Compound & Symmetry & System & Theory & Result \\
\hline
wurtzite ZnS & - & -0.8% uniaxial strain along [11-20] & PET-OMAD-S (machine-learned potential) & total energy per atom referenced to zero strain 0.373 meV/atom; uniaxial stress (+ tensile, − compressive) -0.789 GPa \\
tetragonal Al$_{3}$PAs$_{2}$ & I$\bar{4}$m2 & +0.8% biaxial strain in the (110) plane & r2SCAN & total energy per atom referenced to zero strain 1.089 meV/atom; avg. in-plane stress (+ = tension) 0.987 GPa \\
monoclinic Sn$_{2}$Pb$_{2}$Se$_{2}$STe & Cm & +2% biaxial strain in the (001) plane & PET-OMat-S (machine-learned potential) & total energy per atom referenced to zero strain 3.646 meV/atom; avg. in-plane stress (+ = tension) 0.900 GPa \\
tetragonal B$_{2}$NAs & P$\bar{4}$m2 & +1.6% uniaxial strain along [001] & r2SCAN & total energy per atom referenced to zero strain 3.103 meV/atom; uniaxial stress (+ tensile, − compressive) 6.723 GPa \\